| compound | case | functional | Mn solute magnetic moment [μ_B] |
|---|---|---|---|
| Σ3 (111) symmetric tilt grain boundary about the [1$\bar{1}$0] axis in CsCl-type RuAl, with Mn substituting for Ru | 1.62 solute atoms per nm² | DFT (PBEsol) | 2.30 |
| Mn-doped Σ5 (210)[001] symmetric tilt grain boundary in fcc Rh | substituting for Rh, 3.1 solute atoms per nm² | DFT-LDA | 3.52 |
| Σ3 (112) symmetric tilt grain boundary about the [1$\bar{1}$0] axis in CsCl-type NiAl, with Mn substituting for Al | 1.24 solute atoms per nm² | DFT (PBEsol) | 3.24 |
| Mn substituting for Al at the Σ5 (310)[001] symmetric tilt grain boundary in L12 Al3Sc | 1.89 solute atoms per nm² | DFT (PBEsol) | 2.17 |